Calculated properties

MoSSe (P-6m2), Cl substituting for Se, 1 in 8; r2SCAN+D3(BJ); unit-cell edge length a: 3.219 Å; c: 12.63 Å; average bond length at the dopant site (3 nearest neighbors): 2.485 Å; relative change in volume per atom: -1.262 %
TaWMo (I4mm, #107), point defect Ti_Ta, 1/9 substitution; r2SCAN+SOC; electronic density of states near the Fermi level (within about 0.4 eV): 0.444 states/eV per atom
CrAlB₃ (Cm, #8), (010) slab, d_slab = 5.9 Å; DFT-PBE (remark: doubtful: it includes the strain energy of another functional's geometry); E_surf: 2.4 J/m^2
TiW4 (C2/m), (100) surface, 12.8 Å film; DFT-PBE (remark: doubtful: it includes the strain energy of another functional's geometry); E_surf: 3.4 J/m^2
NiPtAs₄ (P2₁/c, #14); DFT-PBEsol; electronic density of states near the Fermi level (within about 0.4 eV): 0.197 states/eV per atom; shear modulus (VRH average): 78.36 GPa; Young's modulus E in the Hill approximation: 198.6 GPa; mixing energy relative to PtAs₂ and NiAs₂ in the Pa3̄ structure: 16.07 meV atom⁻¹; Poisson's ratio from the Hill-averaged bulk and shear moduli: 0.267; speed of sound (longitudinal, polycrystalline): 5.185 km/s
Al2AsBi (P3m1), (11-20) surface, 8.5 Å film; DFT-PBE (remark: doubtful: it includes the strain energy of another functional's geometry); E_surf: 0.3 J/m^2
Si2CGe (P3m1); DFT (LDA); electronic density of states near the Fermi level (within about 0.2 eV): 0.237 states/eV per atom
NaAgSc2Te2Se2 (P4/mmm), Ni substituting for Ag, 1 in 4; DFT-PBE; substitutional energy: 0.1 eV